Simulation summary

A 2D form of BiSbSeTe2 (+3% uniaxial strain along a shortest lattice vector, other dimensions held) was studied in GGA-PBEsol, where its E(ε) − E(0) equals 5.393 meV atom⁻¹ and its σ_2D (uniaxial, tensile positive) equals 1.843 N/m. Cs2SeBr6 (space group Fm-3m) (+2.4% uniaxial strain along [111], other dimensions held) was studied in MACE-MPA-0+D3(BJ) (machine-learned potential), where its E(ε) − E(0) equals 1.335 meV atom⁻¹ and its uniaxial stress (+ tensile, − compressive) equals 0.487 GPa. Within MACE-MPA-0 (machine-learned potential), LiBi (space group P4/mmm) (+0.8% uniaxial strain along [100]) is found to have an E(ε) − E(0) of 0.330 meV atom⁻¹ and a uniaxial stress (+ tensile, − compressive) of 0.544 GPa. rock-salt BaSe (space group Fm-3m) (+2.4% uniaxial strain along [111]) was studied in PET-OMat-S (machine-learned potential), where its E(ε) − E(0) equals 2.711 meV atom⁻¹ and its uniaxial stress (+ tensile, − compressive) equals 1.004 GPa. HfTi2Nb2N5 (space group R-3m) (+2.4% uniaxial strain along [11-20], other dimensions held) was studied in PET-MAD-S 1.6 (machine-learned potential), where its E(ε) − E(0) equals 6.895 meV atom⁻¹ and its uniaxial stress (+ tensile, − compressive) equals 8.564 GPa. In2GaAl3N6 (space group Cm) (-3.6% biaxial strain in the (001) plane) was studied in MACE-MPA-0 (machine-learned potential), where its E(ε) − E(0) equals 31.11 meV atom⁻¹ and its average in-plane stress (σ_xx + σ_yy)/2 (tensile > 0) equals -11.64 GPa. Co3NiSi8 (space group Pmmm) (+3% biaxial strain in the (001) plane, other dimensions held) was studied in GGA-PBEsol, where its E(ε) − E(0) equals 28.50 meV atom⁻¹ and its average in-plane stress (σ_xx + σ_yy)/2 (tensile > 0) equals 11.22 GPa. Within rev-vdW-DF2, Sn3CdO4 (space group C2/m) (+1.2% biaxial strain in the (001) plane) is found to have an E(ε) − E(0) of 1.721 meV atom⁻¹ and an average in-plane stress (σ_xx + σ_yy)/2 (tensile > 0) of 1.542 GPa. Within PET-OMat-S (machine-learned potential), HfNiGeSi (space group Pm) (-2.4% biaxial strain in the (001) plane) is found to have an E(ε) − E(0) of 9.891 meV atom⁻¹ and an average in-plane stress (σ_xx + σ_yy)/2 (tensile > 0) of -4.409 GPa. Ba2TiSnO6 (space group P4/mmm) (-1.6% biaxial strain in the (100) plane) was studied in GGA-PBE, where its E(ε) − E(0) equals 7.129 meV atom⁻¹ and its average in-plane stress (σ_xx + σ_yy)/2 (tensile > 0) equals -5.071 GPa. GeSi7 (space group R3m) (+1.6% biaxial strain in the (0001) plane) was studied in Tersoff (force field), where its E(ε) − E(0) equals 6.884 meV atom⁻¹ and its average in-plane stress (σ_xx + σ_yy)/2 (tensile > 0) equals 3.270 GPa. Within GGA-PBE, rock-salt MgS (+3% biaxial strain in the (001) plane, other dimensions held) is found to have an E(ε) − E(0) of 16.29 meV atom⁻¹ and an average in-plane stress (σ_xx + σ_yy)/2 (tensile > 0) of 4.499 GPa. Within PET-MAD-S 1.6 (machine-learned potential), a sheet of Sn2SSe (+0.8% uniaxial strain in its plane, at right angles to a shortest lattice vector) is found to have an E(ε) − E(0) of 0.174 meV atom⁻¹ and a σ_2D (uniaxial, tensile positive) of 0.162 N/m. Within PET-MAD-S 1.6 (machine-learned potential), Al2O3 (space group R3m) (+0.75% uniaxial strain along [11-20]) is found to have an E(ε) − E(0) of 0.350 meV atom⁻¹ and a uniaxial stress (+ tensile, − compressive) of 1.741 GPa. Within GGA-PBEsol, HgTe (space group P3_221) (-2.25% uniaxial strain along [1-100], other dimensions held) is found to have an E(ε) − E(0) of 2.525 meV atom⁻¹ and a uniaxial stress (+ tensile, − compressive) of -1.177 GPa. AlBNP (space group P-6m2) (-4.5% uniaxial strain along [11-20], other dimensions held) was studied in DFT-LDA, where its E(ε) − E(0) equals 43.19 meV atom⁻¹ and its uniaxial stress (+ tensile, − compressive) equals -22.58 GPa. InTaS2Se2 (space group Pm) (+1% biaxial strain in the (100) plane) was studied in DFT-LDA, where its E(ε) − E(0) equals 1.119 meV atom⁻¹ and its average in-plane stress (σ_xx + σ_yy)/2 (tensile > 0) equals 0.862 GPa. Within rSCAN, InGa3As4 (space group Cm) (+1.6% biaxial strain in the (100) plane, other dimensions held) is found to have an E(ε) − E(0) of 6.167 meV atom⁻¹ and an average in-plane stress (σ_xx + σ_yy)/2 (tensile > 0) of 2.503 GPa. NbAs (space group I4_1md) (+1.5% biaxial strain in the (100) plane) was studied in GGA-PBE, where its E(ε) − E(0) equals 5.761 meV atom⁻¹ and its average in-plane stress (σ_xx + σ_yy)/2 (tensile > 0) equals 3.449 GPa. Within MACE-MPA-0 (machine-learned potential), a 2D form of ZrSnS4 (+0.5% biaxial strain in its plane) is found to have an E(ε) − E(0) of 0.540 meV atom⁻¹ and a mean in-plane stress (σ_xx + σ_yy)/2 (negative in compression) of 0.427 N/m. Within MACE-MPA-0 (machine-learned potential), Pd6GeBi (space group R-3m) (+3% biaxial strain in the (0001) plane, other dimensions held) is found to have an E(ε) − E(0) of 24.04 meV atom⁻¹ and an average in-plane stress (σ_xx + σ_yy)/2 (tensile > 0) of 7.046 GPa. Within PET-OMat-S+D3(BJ) (machine-learned potential), Sc3InAl3N7 (space group I4mm) (+6.75% shear strain between [110] and [001]) is found to have an E(ε) − E(0) of 24.14 meV atom⁻¹ and a τ_shear of 11.22 GPa. Within DFT-LDA, RuPtNi2Ge4 (space group Pm) (+1.5% biaxial strain in the (010) plane, other dimensions held) (remark: doubtful) is found to have an E(ε) − E(0) of 7.546 meV atom⁻¹. Cs2SnGeBr6 (space group P4/m) (+1.6% biaxial strain in the (100) plane) was studied in GGA-PBEsol, where its E(ε) − E(0) equals 2.094 meV atom⁻¹ and its average in-plane stress (σ_xx + σ_yy)/2 (tensile > 0) equals 0.608 GPa.